In3GaN4 (Cm)
functional: r2SCAN
high-frequency dielectric constant: 8.22
lowest Γ-point optical vibrational wavenumber: 90 1/cm
highest phonon frequency at Γ with the non-analytical term correction: 636 1/cm
highest principal value of the static permittivity tensor ε(0): 14.0

RbAs (P212121)
functional: phonons at Γ and the response to a field (r2SCAN)
static relative permittivity supplied to AMSET: 10.3
ħω_po: 11 meV

Ge3P4 (P-43m)
functional: evGW0 from r2SCAN
minimum vertical QP gap in eigenvalue-only self-consistent GW with fixed W (evGW0): 0.95 eV

ordered Sc0.5Ga0.5N (Pmc21), gap: HSE06, wavelength: 589, thickness: 500
functional: r2SCAN with independent particles and HSE06's gap, at long wavelengths
long-wavelength refractive index (IPA): 2.35
long-wavelength birefringence in the independent-particle approximation: 0.028

Ag3ZnIn (P21/m)
functional: r2SCAN
lowest principal value of ρe-ph at 300 K from the r2SCAN functional: 5.69 uOhm cm
r2SCAN electrical resistivity anisotropy ratio (max/min): 1.86
phonon-limited electrical resistivity at 77 K from the Ziman formula: 1.58 uOhm cm
r2SCAN phonon-limited TCR at 300 K: 0.343 % per K
Drude mean free time of electrons at 300 K from the r2SCAN functional: 11.7 fs
plasma energy ħω_p (r2SCAN): 7.51 eV

KAgZrTe3 (Cmcm)
functional: r2SCAN
mean atomic volume: 31.0 Å3/atom

Ti8ON3 (P2/m), (010) surface
functional: r2SCAN
surface energy γ: 2.59 J/m2

SnP2S6 (R3)
functional: phonons at Γ and the response to a field (r2SCAN+rVV10)
static relative permittivity supplied to AMSET: 10.0
ħω_po: 28 meV

Sc2BiSe (P63/mmc)
functional: r2SCAN
mean atomic volume: 23.6 Å3/atom

SrZn2O3 (Immm)
functional: Boltzmann equation in r2SCAN
off-diagonal share of the lattice thermal conductivity at 300 K from r2SCAN Boltzmann transport: 9.76 %
κL anisotropy (max/min) at 300 K from the r²SCAN phonon BTE: 1.21
worst-direction phonon thermal conductivity kph at 300 K (Boltzmann transport, r2SCAN): 4.10 W/(m K)
mean relative spectral width of the phonon modes at 300 K from Boltzmann transport theory at the r²SCAN level: 5.02 %
avg. lattice thermal conductivity (LTC) at 300 K with the r2SCAN meta-GGA: 4.53 W/(m K)

Hf2ZnN (Cmcm)
functional: the Boltzmann equation for a metal (r2SCAN, scaled by Ziman's formula, with PBEsol's spin-orbit correction)
phonon contribution to the resistivity at 77 K from Ziman's formula with the r2SCAN functional and any spin-orbit coupling (SOC) correction: 11.30 uOhm cm

Pt3Au (Pm-3m)
functional: r2SCAN
rms electron velocity at the Fermi level: 5.58 10⁵ m/s
plasma frequency along the a axis: 6.89 eV
plasma frequency along the b axis: 6.89 eV
intraband plasma frequency for c-axis polarisation: 6.89 eV

BaBi2O6 (P-31m)
functional: G0W0@r2SCAN (with r2SCAN's spin-orbit coupling added)
theoretical lowest direct energy gap at the G0W0 level including spin–orbit interaction: 3.29 eV
theoretical difference between the direct and fundamental band gaps (G0W0+SOC): 0.05 eV

CsCuHfTe3 (Cmcm)
functional: r2SCAN
E_form: -0.93 eV atom⁻¹

Pt2S3 (R-3m)
functional: Eliashberg theory (on r2SCAN's linear response, with PBEsol's spin-orbit correction)
r2SCAN electronic specific heat coefficient γ, including any spin-orbit correction: 3.22 mJ/(mol K²)
anisotropic Migdal–Eliashberg critical temperature Tc (r²SCAN, SOC-corrected where applicable): 0.2 K
electron-phonon mass enhancement parameter λ at the r2SCAN level, after any spin-orbit coupling correction: 0.39
r2SCAN superconducting transition temperature from isotropic Eliashberg theory including any spin-orbit correction: 0.2 K
defect-free London length λL calculated with r2SCAN, including the spin-orbit correction if any: 92 nm
r2SCAN superconducting coherence length in the clean limit, including any spin-orbit correction: 2225 nm

Ca4Cu2O7 (P21/c)
functional: perturbation theory (r2SCAN+U)
electronic dielectric constant supplied to AMSET: 6.4

BaGa2GeSe6 (P1)
functional: an optimally tuned hybrid (PBE-based)
tuned short-range exact-exchange mixing parameter: 33.1 %
spread of the WF selected for tuning: 2.60 Å²

double perovskite Ba2SmSbO6(311) slab
functional: r2SCAN
remark: may be polar
surface energy γ: 1.46 J/m2

Ti2(PO4)2(SO4) (Pc)
functional: r2SCAN+rVV10
mean atomic volume: 12.4 Å3/atom

NaNbO2 (P63/mmc)
functional: r2SCAN+rVV10
shear modulus μ: 116 GPa
Young's modulus: 282 GPa

Ni2In3 (P-3m1)
functional: phonons alone in r2SCAN, at 300 K
conduction-electron mean free path at 300 K calculated with r2SCAN plus any correction for spin-orbit interaction: 21.8 nm
ρph(300 K): 7.18 uOhm cm

Sc5In2O2(021) slab (Imma)
functional: r2SCAN
surface energy γ: 1.08 J/m2

Li3BiS3 (R-3)
functional: r2SCAN
remark: without LO-TO splitting
top zone-centre optical mode: 388 1/cm

InSnO3 (P-31m)
functional: a thermal average over PBEsol's bands (fitted to HSE06's)
electron conductivity mass m*c from the HSE06 band structure: 0.246 m0